Within DFT (r2SCAN), SrZn11Al [#12] is found to have a R at λ = 450 nm of 76 %, a R at λ = 550 nm of 76 %, a R at λ = 633 nm of 75 % and a R at λ = 650 nm of 75 %.

Sn2Te3 [#2] was studied in r2SCAN+rVV10 shifted to the HSE06 gap, where its calculated E_onset − Eg equals 0.43 eV, its direct absorption onset at α = 10 μm⁻¹ equals 1.55 eV, its α_dir(589 nm) equals 31 per μm and its ideal solar cell efficiency for a 0.5 μm thick absorber with direct absorption only equals 6.1 %.

Within DFT (r2SCAN), ZrNiAs2 [#129] is found to have a principal component of the electric field gradient at the zirconium site of -1.96 ×10²¹ V/m², an asymmetry parameter η of the Zr EFG tensor of 0.00, a Zr quadrupolar coupling magnitude of 8.35 MHz, a highest ν_NQR(Zr) of 2.50 MHz, a principal component of the electric field gradient at the nickel site of 2.78 ×10²¹ V/m² and an asymmetry parameter η of the Ni EFG tensor of 0.00.

Within DFT (r2SCAN), Li3CuF7 [#8] is found to have a Bader volume averaged over Li sites of 3.1 Å^3, a Bader volume averaged over Cu sites of 6.5 Å^3 and a Bader volume averaged over F sites of 14.8 Å^3.

LaAgBiO [#129] was studied in DFT (r2SCAN), where its interband contribution to ε2 at 0.5 eV equals 6.3, its interband contribution to ε2 at 0.75 eV equals 4.8, its interband contribution to ε2 at 1 eV equals 6.3, its interband contribution to ε2 at 1.25 eV equals 2.5, its interband contribution to ε2 at 1.5 eV equals 2.0 and its interband contribution to ε2 at 2 eV equals 1.4.

CoOs(NH3)6(SCN)6 [#2] was studied in r2SCAN+rVV10, where its stiffness coefficient c11 equals 37.2 GPa, its stiffness coefficient c12 equals 16.1 GPa, its stiffness coefficient c13 equals 15.8 GPa, its stiffness coefficient c22 equals 35.9 GPa, its stiffness coefficient c23 equals 16.4 GPa and its stiffness coefficient c33 equals 29.6 GPa.

Within r2SCAN+rVV10, La6As2Te3S [#12] is found to have a wavelength of the reflectance dip of 700 nm and a reflectance at the dip minimum of 10 %.

C8H12ClNO2 [#9] was studied in r2SCAN+rVV10, where its ΔHf equals -0.35 eV atom⁻¹.